DFT (PBEsol) predicts that Ti3VO8 (space group Cmmm, #65) (starting from Cmmm polymorph 1) (remark: doubtful) has a N(E) within ~0.4 eV of E_F of 0.289 states/eV per atom and a spin polarization near E_F of 83.58 %.
DFT (PBEsol) predicts that HfW2TiSi4 (space group Pm, #6) has a N(E) within ~0.4 eV of E_F of 0.562 states/eV per atom.
rSCAN predicts that YB12 (space group Fm-3m) (remark: doubtful) has a N(E) within ~0.4 eV of E_F of 0.072 states/eV per atom.
DFT-LDA gives Sc3B5N8 (space group P3m1) a N(E) within ~0.4 eV of E_F of 0.279 states/eV per atom.